DFT results

Formula; Space group; Method; Remark; Result
In5P3Sb2; I-4m2; PET-OMAD-S (machine-learned potential); without LO-TO splitting; highest zone-center phonon frequency 295 cm⁻¹
Zr3Cu2Pd2Si2; Amm2; PBEsol; -; "density of states within about 0.4 eV of the Fermi level 0.472 states/eV per atom; energy of mixing from Zr3Cu4Si2 and Zr3Pd4Si2 in the P31m structure -40.80 meV/atom"